Calculated properties

1. an extra Co atom in organosilicate glass (SiCOH) with one methyl group to each Si, charge +1, Fermi level at mid-gap, mean over cells' lowest sites: DD-PBE0 on r2SCAN geometries (remark: not checked against measurements; the glass is a bond-switching model) solution energy referenced to the isolated Co atom -1.27 eV
2. an extra Ru atom in amorphous HfO2, charge +4, Fermi level at mid-gap, mean over cells' lowest sites: HSE06 on r2SCAN geometries (remark: not checked against measurements; a learned potential made the glass) solution energy referenced to the isolated Ru atom -1.78 eV
3. extra Cs atom in organosilicate glass (SiCOH), CH₂ bridge fraction 25%, +1 charge state, Fermi level at the middle of the gap, averaged over supercells using the most stable site in each: HSE06 on r2SCAN geometries (remark: not checked against measurements; the glass is a bond-switching model) solution energy referenced to the isolated Cs atom -2.43 eV
4. La atom inserted into amorphous Si₃N₄, in the 0 charge state, mean over the most stable site of each cell: PBEsol on r2SCAN geometries (remark: not checked against measurements; a learned potential made the glass; the guest binds to a flaw of the glass in some cells; charge or spin leaves the guest in some cells) E_sol vs. bulk La -1.15 eV, solution energy referenced to the isolated La atom -5.89 eV
5. palladium in Fm3̄m, point defect Sᵢ, preferred site, S with 6 Pd nearest neighbors, H₂S as S source and H₂ as by-product: r²SCAN (remark: not checked against measurements; run without spin, though r2SCAN would give the crystal moments) dissolution energy neglecting zero-point vibrations 0.34 eV, heat of solution with zero-point correction 0.28 eV
6. FSG (SiOF) with 7 at.% F (modeled as Si₃₆F₈O₆₈), one HCl molecule, site of lowest insertion energy in one supercell, nearest atom of the unperturbed glass 3.12 Å from its center, tightest contact H–F 2.01 Å: PBE0-D3(BJ) on r2SCAN+rVV10 geometries (remark: not checked against measurements; the glass is a bond-switching model) E(host + dissolved gas) − E(host) − E(free gas) -0.44 eV
7. tantalum hemicarbide in P3̄m1, point defect Coᵢ: r²SCAN (remark: not checked against measurements) impurity formation energy of Co with μ_Co = E_bulk(Co) 4.15 eV
8. nickel monosilicide in Pnma, bound S–vacancy pair, with the vacancy on the Si site,, S with 6 Ni and 2 Si neighbors, incl. vacancy formation, μ_S from H₂S with H₂ released, μ_Si from pure Si: PBEsol on rescaled r2SCAN geometries (remark: not checked against measurements) dissolution energy neglecting zero-point vibrations 1.28 eV, solution energy including r2SCAN zero-point energy 1.19 eV
9. scandium trialuminide in Pm3̄m, point defect Oᵢ, ground-state configuration, O adjacent to 3 Al and 1 Sc, for H₂O reacting to give dissolved O and free H₂: r²SCAN (remark: not checked against measurements) dissolution energy neglecting zero-point vibrations -0.58 eV, heat of solution with zero-point correction -0.79 eV
10. ruthenium aluminide in Pm3̄m, point defect Mg_Al, rich limits from the elemental reference phases or the onset of spontaneous vacancy formation, neglecting secondary compound phases: PBEsol on r2SCAN geometries (remark: not checked against measurements) heat of solution of bulk magnesium at the Ru-rich limit 0.63 eV, heat of solution of bulk magnesium at the Al-rich limit 1.89 eV
11. titanium carbide in Fm3̄m, point defect Pt_Ti, rich limits from the elemental reference phases or the onset of spontaneous vacancy formation, neglecting secondary compound phases: RPBE on r2SCAN geometries (remark: not checked against measurements) heat of solution of bulk platinum at the Ti-rich limit 3.19 eV, heat of solution of bulk platinum at the C-rich limit 2.69 eV
12. Al atom inserted into amorphous MgSiO₃, +3 charge state, Fermi level at the middle of the gap, averaged over supercells using the most stable site in each: r2SCAN+rVV10 on r2SCAN geometries (remark: not checked against measurements; a learned potential made the glass) E_sol vs. bulk Al -2.60 eV, solution energy referenced to the isolated Al atom -6.34 eV